First-principles data

At the WC level, a (11-20)-oriented surface of barium calcium fluoride (Ba2CaF6) in P-3m1, No. 164 (6.3 Å slab) shows a valence band maximum below the vacuum level of 5.89 eV.
At the PBE+D3(BJ) level, a selenium substitutional on sulfur (next to 3 Nb) in niobium tungsten sulfide (NbWS4) in P-6m2, No. 187 (1 out of 16) shows a substitution energy E_sub of 0.57 eV.
According to hybrid DFT (HSE06), scandium indium aluminum nitride (ScInAlN3) in Imm2, No. 44 has a calculated band gap of 3.06 eV.
According to DFT-PBE, a (001)-oriented surface of tungsten molybdenum silicide (W2MoSi6) in C222, No. 21 (13.2 Å slab) (remark: doubtful: it includes the strain energy of another functional's geometry) has a surface formation energy of 2.03 J/m2.